We ran HSE06 hybrid DFT on a two-dimensional crystal of Mn2GeI6 [No. 162] (layer count 2) (remark: not the ground state) and found that its maximum local spin moment is 4.539 Bohr magnetons.
When a (100)-oriented surface of ZrCoCu2 [No. 139] (thickness t = 7.2 Å) is calculated with PET-OMat-S (machine-learned potential), the surface energy is 1.91 J/m^2.
We ran PET-OMat-S (machine-learned potential) on TaPtAl [No. 216] and found that its arithmetic mean of the Voigt and Reuss shear moduli is 68.24 GPa, its E_VRH is 179.9 GPa, its second-order elastic constant C11 is 242.0 GPa, its second-order elastic constant C12 is 126.0 GPa, its second-order elastic constant C44 is 76.08 GPa and its Poisson's ratio (Voigt–Reuss–Hill average) is 0.318.
We ran DFT (PBEsol) on the (100) surface of BaZnAl3 [I-4m2] (6.7 Å film) and found that its surface energy is 0.94 J/m^2.
We ran HSE06 hybrid DFT on a neutral chromium vacancy defect in CrRh7 [No. 225] (supercell size: 32 atoms) (remark: doubtful) and found that its total magnetization of the cell is 6.029 Bohr magnetons.
We ran r2SCAN meta-GGA on ZrCuAl2 [P4/mmm] and found that its unit-cell parameter a is 4.045 Å and its lattice parameter c is 3.964 Å.
We ran HISS on the (110) surface of Ba2CdAsBi [Cmc21] (18.3 Å film) (remark: doubtful: it includes the strain energy of another functional's geometry) and found that its surface energy is 0.62 J/m^2.
We ran DFT (PBEsol) on the (10-10) surface of Hf3Ir3GaGe2 [P-62m] (16.9 Å film) and found that its electron work function is 4.13 eV.
We ran TM on TiZrCN [No. 160] and found that its N(E) within ~0.4 eV of EF is 0.296 states/eV per atom.
When La5Zn4Al [P4/mmm] is calculated with DFT (PBEsol), the N(E) within ~0.2 eV of EF is 1.017 states/eV per atom, the arithmetic mean of the Voigt and Reuss shear moduli is 26.83 GPa, the E_VRH is 68.72 GPa, the second-order elastic constant C11 is 71.79 GPa, the second-order elastic constant C12 is 41.27 GPa and the second-order elastic constant C13 is 42.76 GPa.
When a (11-20) film of HgSnBi2 (about 9 Å thick ({110} on the underlying cubic axes), with Zn for the outermost Hg) is calculated with DFT (PBEsol) (remark: doubtful), the N(E) within ~0.2 eV of EF is 0.583 states/eV per atom.
We ran DFT (PBEsol) on a (101) film of Ta2Al (about 10 Å thick, with Ga for the outermost Al) and found that its mean nearest-neighbour distance is 2.638 Å, its distance between the outermost atomic planes is 8.400 Å and its nearest-neighbour distance from a substitution site to the rest of the slab is 2.627 Å.
We ran rev-vdW-DF2 on zirconium incorporated on the titanium sublattice in Ti2WAl [No. 225] (site fraction 1/16) (remark: doubtful: it includes the strain energy of another functional's geometry) and found that its ΔE_sub is 0.48 eV.
We ran DFT (PBEsol) on a neutral copper antisite on the sulfur site in BaCu3S3 [No. 223] (relative to the pure elements, supercell of 28 atoms) and found that its energy of formation is 2.88 eV.
We ran HSE06 hybrid DFT on a neutral palladium antisite on the titanium site (site 1 of 2) in Ti2PdSi2 [No. 12] (supercell size: 30 atoms) and found that its N(E) within ~0.4 eV of EF is 0.397 states/eV per atom.
When a neutral Ga vacancy (3-fold site) in Ga2Al4N3P3 [P3m1] (48-atom cell) is calculated with r2SCAN+D3(BJ) (remark: doubtful: the moment doesn't fit the electron count, so bands are partly filled on this k-mesh), the computed energy of the lowest unoccupied state relative to the highest occupied state is 0.000 eV.
When a (10-10)-oriented surface of AlGeO3 [No. 162] (thickness t = 4.2 Å) is calculated with WC (remark: doubtful: it includes the strain energy of another functional's geometry), the surface energy is 1.37 J/m^2.
We ran r2SCAN meta-GGA on a (010)-oriented surface of ordered In0.6Al0.4P [No. 12] (thickness t = 3.7 Å) and found that its electron affinity is 4.56 eV.
We ran r2SCAN meta-GGA on neutral nitrogen in an interstitial position in Nb7Mo5 [No. 65] (24-atom cell, Mo-rich growth conditions) and found that its energy of formation is -1.90 eV.
When ordered Sn0.25Ge0.75 [No. 156] is calculated with DFT (PBEsol), the N(E) within ~0.4 eV of EF is 0.180 states/eV per atom.
When Rb substituting for Sr in Sr2Cu3O5 [Cmmm] (1 in 8) is calculated with HSE06 hybrid DFT (remark: doubtful: it includes the strain energy of another functional's geometry), the ΔE_sub is 4.13 eV.
We ran PET-MAD-S 1.6 (machine-learned potential) on In6NSb2PAs2 [Cm] and found that its bulk modulus K is 57 GPa.
When a (001)-oriented surface of Ti6C2O [No. 136] (thickness t = 18.3 Å) is calculated with MACE-MPA-0 (machine-learned potential), the surface energy is 2.83 J/m^2.
When the (11-20) surface of KInSbH [R3m] (9.1 Å film) is calculated with DFT-LDA, the computed energy gap is 1.06 eV.
When a (010)-oriented surface of Ba5Bi2O2 [No. 12] (thickness t = 11.1 Å) is calculated with PBEsol+D3, the electron affinity is 1.09 eV.
We ran DFT (PBEsol) on the (001) surface of Ba4InO [I41/a] (9.0 Å film) and found that its electron work function is 2.10 eV.
We ran HSE06 hybrid DFT on a (010)-oriented surface of Fe2Co2Al7 [No. 12] (thickness t = 11.1 Å) and found that its N(E) within ~0.2 eV of EF is 0.202 states/eV per atom, its spin polarisation in the vicinity of the Fermi level is 8.42 % and its maximum local spin moment is 2.662 Bohr magnetons.
When TaRhNi4 [No. 216] is calculated with rMS-RPBEl, the volume is 11.9 Å³/atom.
When La2AgCu [No. 26] is calculated with DFT (PBEsol), the N(E) within ~0.2 eV of EF is 0.793 states/eV per atom.
We ran HSE06 hybrid DFT on the (11-20) surface of B3P2As [P3m1] (6.5 Å film) (remark: doubtful: it includes the strain energy of another functional's geometry) and found that its surface energy is 1.89 J/m^2.
When MgPt2Al2 [No. 59] is calculated with r2SCAN meta-GGA, the lattice parameter b is 4.289 Å, the calculated density is 9.386 g/cm3, the mean nearest-neighbour distance is 2.576 Å and the average distance from Al to its 4 nearest neighbors is 2.591 Å.
We ran r2SCAN-L on the (0001) surface of Mg3YZn3 [P63/m] (9.1 Å film) and found that its electron work function is 3.67 eV.